Within a photodiode's simulation (drift-diffusion, with HSE06's gap and AMSET on r²SCAN's bands), SrLuCuS3 [Cmcm] (remark: for evenly absorbed light, since the calculation absorbs none) is found to have a photodiode 3 dB bandwidth of 5.61 GHz and a photodiode saturation current density of 2296.2 A/cm².
BaSrMgO3 [C2/c] (wavelength: 213, thickness: 1200, diameter: 40, bias: 3, gap: HSE06, bands: semilocal) was studied in a photodiode's simulation (drift-diffusion, with HSE06's gap and AMSET on r²SCAN's bands), where its photodiode 3 dB bandwidth equals 6.80 GHz, its QE at 213 nm equals 100 %, its bandwidth-efficiency product equals 6.80 GHz and its photodiode saturation current density equals 1415.2 A/cm².
AgAlBr4 [P-42c] was studied in a photodiode's simulation (drift-diffusion, with HSE06's gap and AMSET on r²SCAN's bands) (remark: for evenly absorbed light, since the calculation absorbs none), where its photodiode 3 dB bandwidth equals 0.14 GHz and its photodiode saturation current density equals 16.3 A/cm².
TlGaSe2 [I4/mcm] was studied in a photodiode's simulation (drift-diffusion, with HSE06's gap and AMSET on r²SCAN's bands), where its photodiode 3 dB bandwidth equals 3.03 GHz, its bandwidth-efficiency product equals 2.98 GHz and its photodiode saturation current density equals 759.8 A/cm².
AgAlS2 [P3m1] (wavelength: 193, thickness: 2000, diameter: 50, bias: 3, gap: HSE06, bands: hse06) was studied in a photodiode's simulation (drift-diffusion, with HSE06's gap and carriers and r²SCAN's spectrum), where its photodiode 3 dB bandwidth equals 2.77 GHz, its QE at 193 nm equals 100 %, its bandwidth-efficiency product equals 2.77 GHz and its photodiode saturation current density equals 331.4 A/cm².
Hg3CrO6 [#2] was studied in a photodiode's simulation (drift-diffusion, with HSE06's gap and AMSET on r²SCAN's bands), where its photodiode 3 dB bandwidth equals 0.67 GHz, its bandwidth-efficiency product equals 0.67 GHz, its photodiode saturation current density equals 43.7 A/cm² and its QE at 355 nm equals 100 %.
Within a photodiode's simulation (drift-diffusion, with HSE06's gap and AMSET on r²SCAN's bands), Dy9Al5S21 [#146] is found to have a photodiode 3 dB bandwidth of 0.99 GHz, a bandwidth-efficiency product of 0.03 GHz, a photodiode saturation current density of 307.9 A/cm² and a QE at 355 nm of 3 %.
silicon monoselenide [#62] (wavelength: 940, thickness: 600, diameter: 5, bias: 1.2, gap: HSE06, bands: hse06) was studied in a photodiode's simulation (drift-diffusion, with HSE06's gap and carriers and r²SCAN+rVV10's spectrum), where its photodiode 3 dB bandwidth equals 11.25 GHz, its QE at 940 nm equals 98 %, its bandwidth-efficiency product equals 11.02 GHz and its photodiode saturation current density equals 2151.6 A/cm².
Within a photodiode's simulation (drift-diffusion, with HSE06's gap and AMSET on r²SCAN's bands), Rb3BiO4 [R3c] (wavelength: 295, thickness: 2000, diameter: 50, bias: 3, gap: HSE06, bands: semilocal) is found to have a photodiode 3 dB bandwidth of 0.46 GHz, a QE at 295 nm of 100 %, a bandwidth-efficiency product of 0.46 GHz and a photodiode saturation current density of 21.0 A/cm².
Within a photodiode's simulation (drift-diffusion, with HSE06's gap and AMSET on r²SCAN's bands), CsMg4Sb2P [#123] is found to have a photodiode 3 dB bandwidth of 3.11 GHz, a bandwidth-efficiency product of 3.11 GHz, a photodiode saturation current density of 201.1 A/cm² and a QE at 355 nm of 100 %.
Within a photodiode's simulation (drift-diffusion, with HSE06's gap and AMSET on r²SCAN's bands), BaIn2I6 [#146] (wavelength: 400, thickness: 2000, diameter: 80, bias: 5, gap: HSE06, bands: semilocal) is found to have a photodiode 3 dB bandwidth of 0.15 GHz, a QE at 400 nm of 100 %, a bandwidth-efficiency product of 0.15 GHz and a photodiode saturation current density of 6.5 A/cm².
Within a photodiode's simulation (drift-diffusion, with HSE06's gap and AMSET on r²SCAN's bands), sodium orthovanadate [#31] is found to have a photodiode 3 dB bandwidth of 0.04 GHz, a bandwidth-efficiency product of 0.04 GHz, a photodiode saturation current density of 2.53 A/cm² and a QE at 193 nm of 100 %.
defect chalcopyrite HgIn2Te4 [I-4] was studied in a photodiode's simulation (drift-diffusion, with HSE06's gap and AMSET on r²SCAN's bands), where its photodiode 3 dB bandwidth equals 12.71 GHz, its bandwidth-efficiency product equals 12.71 GHz, its photodiode saturation current density equals 1084.2 A/cm² and its QE at 670 nm equals 100 %.
Within a photodiode's simulation (drift-diffusion, with HSE06's gap and AMSET on r²SCAN's bands), Ag2MgGeTe4 [#121] is found to have a photodiode 3 dB bandwidth of 24.59 GHz, a bandwidth-efficiency product of 24.59 GHz, a photodiode saturation current density of 1451.6 A/cm² and a QE at 780 nm of 100 %.
Within a photodiode's simulation (drift-diffusion, with HSE06's gap and AMSET on r²SCAN's bands), ScTeBr [#59] is found to have a photodiode 3 dB bandwidth of 1.95 GHz, a bandwidth-efficiency product of 1.95 GHz, a photodiode saturation current density of 108.9 A/cm² and a QE at 193 nm of 100 %.
Within a photodiode's simulation (drift-diffusion, with HSE06's gap and AMSET on r²SCAN's bands), CuTiPS5 [#2] is found to have a photodiode 3 dB bandwidth of 2.17 GHz, a bandwidth-efficiency product of 2.17 GHz, a photodiode saturation current density of 133.1 A/cm² and a QE at 213 nm of 100 %.
Within a photodiode's simulation (drift-diffusion, with HSE06's gap and AMSET on r²SCAN's bands), BiAlSeCl4 [I-4] is found to have a photodiode 3 dB bandwidth of 0.0381 GHz, a bandwidth-efficiency product of 0.04 GHz, a photodiode saturation current density of 3.0 A/cm² and a QE at 193 nm of 100 %.
In2Sn3S7 [#11] was studied in a photodiode's simulation (drift-diffusion, with HSE06's gap and AMSET on r²SCAN's bands), where its photodiode 3 dB bandwidth equals 0.77 GHz, its bandwidth-efficiency product equals 0.77 GHz, its photodiode saturation current density equals 151.6 A/cm² and its QE at 355 nm equals 100 %.
Within a photodiode's simulation (drift-diffusion, with HSE06's gap and carriers and r²SCAN+rVV10's spectrum), K5Te3 [#87] is found to have a photodiode 3 dB bandwidth of 0.04 GHz, a bandwidth-efficiency product of 0.02 GHz, a photodiode saturation current density of 5.0 A/cm² and a QE at 850 nm of 39 %.
Within a photodiode's simulation (drift-diffusion, with HSE06's gap and AMSET on r²SCAN's bands), Ag2AsS2 [Pc] is found to have a photodiode 3 dB bandwidth of 2.59 GHz, a bandwidth-efficiency product of 1.72 GHz and a photodiode saturation current density of 854.3 A/cm².
Within a photodiode's simulation (drift-diffusion, with HSE06's gap and AMSET on r²SCAN's bands), AgMgGaTe3 [#9] (wavelength: 213, thickness: 1200, diameter: 40, bias: 3, gap: HSE06, bands: semilocal) is found to have a photodiode 3 dB bandwidth of 21.86 GHz, a QE at 213 nm of 100 %, a bandwidth-efficiency product of 21.86 GHz and a photodiode saturation current density of 1636.7 A/cm².
Within a photodiode's simulation (drift-diffusion, with HSE06's gap and AMSET on r²SCAN's bands), Cd4TeSe3 [#215] is found to have a photodiode 3 dB bandwidth of 13.74 GHz, a bandwidth-efficiency product of 13.74 GHz, a photodiode saturation current density of 936.1 A/cm² and a QE at 670 nm of 100 %.
Within a photodiode's simulation (drift-diffusion from r²SCAN and HSE06, with an input set by hand), tin diselenide [#43] (wavelength: 470, thickness: 400, diameter: 20, bias: 0.8, gap: HSE06, bands: semilocal, shift: -0.28) (remark: with an input set by hand) is found to have a photodiode 3 dB bandwidth of 20.61 GHz, a QE at 470 nm of 100 %, a bandwidth-efficiency product of 20.56 GHz and a photodiode saturation current density of 1042.4 A/cm².
Within a photodiode's simulation (drift-diffusion, with HSE06's gap and AMSET on r²SCAN's bands), Mg3CdO4 [#65] is found to have a photodiode 3 dB bandwidth of 9.49 GHz, a bandwidth-efficiency product of 9.49 GHz, a photodiode saturation current density of 816.0 A/cm² and a QE at 248 nm of 100 %.
Within a photodiode's simulation (drift-diffusion, with HSE06's gap and AMSET on r²SCAN's bands), KBiO2 [#15] is found to have a photodiode 3 dB bandwidth of 1.17 GHz, a bandwidth-efficiency product of 1.17 GHz, a photodiode saturation current density of 73.3 A/cm² and a QE at 193 nm of 100 %.
Within a photodiode's simulation (drift-diffusion, with HSE06's gap and carriers and r²SCAN+rVV10's spectrum), PtTeCl2 [#2] (remark: for evenly absorbed light, since the calculation absorbs none) is found to have a photodiode 3 dB bandwidth of 1.84 GHz and a photodiode saturation current density of 1145.1 A/cm².
Na8SnO6 [#185] was studied in a photodiode's simulation (drift-diffusion, with HSE06's gap and AMSET on r²SCAN's bands), where its photodiode 3 dB bandwidth equals 2.16 GHz, its bandwidth-efficiency product equals 2.16 GHz, its photodiode saturation current density equals 71.0 A/cm² and its QE at 193 nm equals 100 %.
BaGeTeO6 [#188] was studied in a photodiode's simulation (drift-diffusion, with HSE06's gap and AMSET on r²SCAN's bands) (remark: for evenly absorbed light, since the calculation absorbs none), where its photodiode 3 dB bandwidth equals 0.40 GHz and its photodiode saturation current density equals 82.7 A/cm².
KSbP2Se6 [#4] (wavelength: 355, thickness: 2000, diameter: 80, bias: 5, gap: HSE06, bands: semilocal) was studied in a photodiode's simulation (drift-diffusion, with HSE06's gap and AMSET on r²SCAN's bands), where its photodiode 3 dB bandwidth equals 0.17 GHz, its QE at 355 nm equals 100 %, its bandwidth-efficiency product equals 0.17 GHz and its photodiode saturation current density equals 13.2 A/cm².
Within a photodiode's simulation (drift-diffusion, with HSE06's gap and AMSET on r²SCAN's bands), LiSrLaF6 [P3] (remark: for evenly absorbed light, since the calculation absorbs none) is found to have a photodiode 3 dB bandwidth of 0.0339 GHz and a photodiode saturation current density of 28.4 A/cm².
AsS2 [P21] was studied in a photodiode's simulation (drift-diffusion, with HSE06's gap and AMSET on r²SCAN's bands) (remark: for evenly absorbed light, since the calculation absorbs none), where its photodiode 3 dB bandwidth equals 1.80 GHz and its photodiode saturation current density equals 339.9 A/cm².
Within a photodiode's simulation (drift-diffusion, with HSE06's gap and AMSET on r²SCAN's bands), ZrP2Se6 [#146] is found to have a photodiode 3 dB bandwidth of 0.82 GHz, a bandwidth-efficiency product of 0.82 GHz, a photodiode saturation current density of 53.5 A/cm² and a QE at 355 nm of 100 %.